crystal; space group; case; theory; remark; result
additional N atom in a-Ta₅₀C₂₅N₂₅; -; not ZPE-corrected, mean across cells; RPBE on rescaled r2SCAN geometries; "not checked against measurements; a most stable site has a host atom moved to another place, and a lower one may have been missed; a cell of the glass isn't fully settled; the settled glass's own saddles weren't calculated, which makes the barrier unsure; leaves out a cell with no converged saddle; exchange with the host's own atoms wasn't searched, and may be easier; for H in metallic glasses such barriers are mostly above the measured ones; a learned potential made the glass"; diffusion activation energy E_D 3.06 eV
orthorhombic yttrium(III) fluoride; Pnma; hydrogen at the fluorine position (H_F), site 8d, coordination Y ×3, F ×8, d_avg = 2.55 Å; DFT-HSE06; the host's gap may be too narrow; "transition level (+2/0) above E_v 4.96 eV; transition level (+2/0) below E_c 5.27 eV"